When the reaction HfCp(NMe2)3 → C11H22HfN3* + H* (by C-H scission; HfCp(NMe2)3 = (cyclopentadienyl)tris(dimethylamido)hafnium) at a full inhibitor layer of 3-hexyne (bound by hexyne → C6H9* + ½ H2; 3.2 per nm²) on clean Ru(0001) surface (in-plane cell area 1.57 nm²) is calculated with rev-vdW-DF2//r2SCAN+rVV10 (remark: not checked against measurements; a product has no bond to the surface, and might desorb), the reaction energy before product desorption, relative to the separated reactants is 0.50 eV.